According to HSE06 hybrid DFT, palladium substituting for silicon (Pd_Si) in 4H-silicon carbide (4H polytype, charge -1, spin 3/2, on the hexagonal site of Si, about C3v symmetry, nucleus: Si with 4 C at 1.83 to 1.90 Å, 3.09 Å from the atom with the most spin, mean of 6 alike) (remark: the isotropic part lacks core polarization) has a ²⁹Si principal hyperfine coupling constant (smallest in magnitude) of 0.81 MHz, a median-magnitude eigenvalue of A(²⁹Si) of 1.39 MHz and a ²⁹Si A-tensor eigenvalue of greatest magnitude of 1.61 MHz.
At the HSE06 hybrid DFT level, interstitial Cl in diamond cubic Si (Fd-3m) (charge 0, spin 1/2, about C2 symmetry, nucleus: Si with 4 Si at 2.35 to 2.36 Å, 4.46 Å from the atom with the most spin, mean of 2 alike) (remark: the cell is far too small for this state; sensitive to the k-mesh; rough, as it's sensitive to the k-mesh; the isotropic part lacks core polarization) shows a ²⁹Si principal hyperfine coupling constant (smallest in magnitude) of -13.7 MHz, a median-magnitude eigenvalue of A(²⁹Si) of -13.9 MHz and a ²⁹Si A-tensor eigenvalue of greatest magnitude of -14.8 MHz.